Simulation summary

formula	symmetry	theory	remark	magnetic moment per atom [Bohr magnetons per atom]
LiBeSnPN4	Pc	DFT-r2SCAN	-	0.00
orthorhombic GaGeVO5	Pnma	DFT-r2SCAN	-	0.00
monoclinic CsScC6Te2	P2_1/m	r2SCAN+rVV10	-	0.00
tetragonal Ag2Al	P4/nmm	DFT-r2SCAN	-	0.00
cubic AlZr6N8	Fm-3m	DFT-r2SCAN	-	0.00
trigonal Bi10MnTe7	P3m1	r2SCAN+rVV10	the magnetic order is undecided	0.28
rhombohedral ZnBeS2	R3m	DFT-r2SCAN	-	0.00
Sm3SbO7	Cmcm	DFT-r2SCAN	4f moments left out	0.00
orthorhombic Ru3ZnGe2	Cmmm	DFT-r2SCAN	-	0.00
BaAlF5	P21/c	DFT-r2SCAN	-	0.00
NbNF	P4/mmm	r2SCAN+rVV10	-	0.00
rhombohedral Ca9Pd6H2	R-3	DFT-r2SCAN	-	0.00
V2Ga2C	P63/mmc	DFT-r2SCAN	-	0.00
ThAl4C4	I4/m	DFT-r2SCAN	-	0.00
Mg18GeSe13S6	R-3	r2SCAN+rVV10	-	0.00
triclinic LiHgSi3B3O12	P-1	DFT-r2SCAN	-	0.00
rhombohedral Ba3ZnO4	R-3c	DFT-r2SCAN	-	0.00
stillwellite-type barium borophosphate	-	DFT-r2SCAN	-	0.00
Ac5Si4	P6/mmm	DFT-r2SCAN	the magnetic order is undecided	0.06
tetragonal LiRhGeO4	P4_122	DFT-HSE06	-	0.00
orthorhombic PtAlO4	Cmmm	DFT-r2SCAN	-	0.00
monoclinic chromium molybdate (Cr2Mo3O12)	C2/c	r2SCAN+U	-	0.00
Fe3Al4N5	C222	DFT-r2SCAN	-	0.00
trigonal Bi2NiPd4Te4	P3m1	DFT-r2SCAN	-	0.00